[r2SCAN meta-GGA] amorphous InGaZnO4 (cooled at 270 K/ps), O atom (bonded to 2 In, 1 Ga and 1 Zn; to 1 In, 1 Ga and 1 Zn without the defect; 2.97 Å from the defect) at interstitial H (charge -1; as a hydroxyl; nearest metals Ga at 2.4 Å, In at 2.5 Å, Zn at 2.6 Å, In at 2.7 Å and Zn at 2.7 Å) (remark: such values missed their lab check; a learned potential made the glass; it may ionize in a larger cell; metals trap two of the electrons, and in HSE06 such forms are almost never as stable as charge +1; includes a lasting rearrangement of the glass; the sign means little, as η is near 1): ¹⁷O quadrupolar coupling constant C_Q = 4.32 MHz, asymmetry parameter η of the electric field gradient tensor = 0.96